{"formula": "tetragonal MgAl2GeN4", "sg": "No. 121", "xc": "G₀W₀@r2SCAN (with r2SCAN's spin-orbit coupling added)", "calculated least direct gap by G0W0 with spin-orbit coupling [eV]": 5.40, "calculated excess of the least direct gap over the band gap by G0W0 with spin-orbit coupling [eV]": 0.00}